DFT results

Crystal	Space group	Case	Functional	Average Pt 4f7/2 binding energy (core-hole method) [eV]	Range of Pt 4f7/2 core-level binding energies across sites [eV]
Bi2Pt3Te2	R-3m, #166	element: Pt	r2SCAN, with a core hole	71.68	0.86
Pt5Bi8I3	C2/m	-	r2SCAN, with a core hole	71.73	0.37
PPaPt	I41md, #109	element: Pt	r2SCAN, with a core hole	72.92	0.00
PPtZr	P-6m2, #187	element: Pt	r2SCAN, with a core hole	72.76	0.00
P3Pm2Pt4	I-4m2, #119	-	r2SCAN, with a core hole	72.25	0.16